[HSE06+MBD-FI (on r2SCAN+rVV10's structures)] TiCrTe4 (C2/m), scheme: MBD-FI, parts: layers: exfoliation energy at the HSE06+MBD-FI level = 19.73 meV Å⁻²
[r²SCAN] Hf4GaN2 (Cmcm), dilute O solute: solution energy of O on the N site = -4.48 eV, E_sol(O_N) at the solubility limit = 1.04 eV, relaxation volume of O on the N site = -0.2 Å^3
[the study of a defect (r2SCAN+rVV10, against HSE06's band edges)] In2SbAs (P-4m2), interstitial Pd: defect formation energy (DFE) with EF at the center of the band gap, under defect-favoring growth conditions = 1.50 eV, energy to form the interstitial from its elemental reservoir at a mid-gap Fermi level = 0.60 eV
[r2SCAN+rVV10] ReNa2O3 (P21/m): volume = 10.7 Å^3/atom
[r²SCAN] Cd2MgSe3 (Cmc21): modulus of rigidity (G) = 16 GPa, Young's modulus (Y) = 42 GPa
[the study of adsorption in HSE06 (starting from r2SCAN's structures)] CaSr3O4 (Cmmm), (201) surface plane: HSE06 ΔE_ads(F) = 0.78 eV
[HSE06] Al11Sc12SbN24 (P1), spin polarisation off: calculated energy gap = 2.76 eV
[r2SCAN+rVV10] SnP2Se6 (R3): formation energy = -0.23 eV/atom
[r²SCAN] CaY4O6 (Cmcm): volume = 14.0 Å^3/atom
[r2SCAN+rVV10] TiMnSe4 (P2/m): volumetric mass density = 5.35 g cm⁻³, ΔE vs. competing phases = 27 meV/atom, cohesive energy = 4.17 eV/atom, density of states at the Fermi level = 0.31 per eV per atom
[optB86b-vdW] half-Heusler SnPtTi: magnetic moment per atom = 0.00 μB per atom
[r²SCAN] Ni16P32S (R3), spin polarisation off: volume = 13.6 Å^3/atom
[r2SCAN+U] V4MgO10 (P-1): volumetric mass density = 3.54 g cm⁻³, ΔE vs. competing phases = 20 meV/atom
[r2SCAN+rVV10] chalcopyrite AlAgTe2: formation energy = -0.40 eV/atom
[r²SCAN] Hf3CN2 (Immm): modulus of rigidity (G) = 191 GPa, Young's modulus (Y) = 463 GPa
[r2SCAN (on a learned potential's structures, which DFT didn't relax again where its forces were small, with any size correction from that potential's own relaxations)] MnIr2 (I41/amd), ion: Ir, by: vacancy, directions: 1: activation energy for iridium migration by the vacancy mechanism along the most favourable path = 2.07 eV
[r²SCAN] tau-Ni21Sc2B6: ΔE for the lowest-energy site swap of two unlike atoms = 0.86 eV
[r²SCAN] MnGe2Se4 (Cc): bulk modulus K = 22 GPa
[r2SCAN+U] V12La11O36 (P1): maximum on-site magnetic moment = 1.48 Bohr magnetons, magnetization = 0.00 T, energy change from FM to the most stable non-FM ordering = -10 meV per magnetic atom
[r²SCAN] Pd2Mo (Immm), (013) surface plane: workfunction = 4.76 eV
[a learned potential (on structures that it relaxed and DFT didn't)] CrSrF4 (I4/mcm), ion: F, by: vacancy, directions: 1: diffusion barrier of fluorine vacancies along the easiest route, computed with a machine-learning force field (MLFF) = 0.366 eV
[r²SCAN] MnRuSn4 (I422): degree of elongation of the equilibrium particle shape = 1, flatness of the Wulff polyhedron = 1.02, surface energy weighted by Wulff facet area fractions = 0.805 J/m², ΔEf (5 nm particle) = 0.061 eV/atom, Wulff crystal sphericity = 0.93
[r²SCAN] Al4PtOs3 (Pmmm): bulk modulus K = 244 GPa
[r2SCAN, against HSE06's band edges] zinc-blende CdTe (F-43m), interstitial Br: EC − ED = 0.54 eV, acceptor level above the VBM = 0.98 eV, ionization energy of the deepest defect level, measured from the nearer band edge = 0.54 eV
[r²SCAN] Rh4FeSi2 (R-3m) (remark: the magnetic order is undecided): maximum on-site magnetic moment = 3.29 Bohr magnetons, magnetization = 0.52 T, spin polarization ratio at the Fermi energy (absolute value) = 2 %, energy change from FM to the most stable non-FM ordering = 2 meV per magnetic atom
[r2SCAN, averaged at 300 K, over all directions] Al2Se3 (Cc): average hole effective mass = 1.41 m₀
[r²SCAN] Bi3Au3Ba (P63/m): formation energy = -0.39 eV/atom
[r²SCAN] MoMg3O6 (R-3): self-trapping energy EST of a hole = 0.948 eV, hole polaron level depth (ε_pol − E_VBM) = 2.30 eV
[PBEsol] Ti3N2 (R-3c), (01-15) surface plane: workfunction = 3.29 eV
[r²SCAN] AlCu2BSe4 (I-4), (101) surface plane: surface energy = 0.38 J/m²
[r²SCAN] wurtzite-derived WZn3N4, spin polarisation off: volume = 12.2 Å^3/atom
[r²SCAN] Al5Sc3O12 (Ia-3d): bulk modulus K = 194 GPa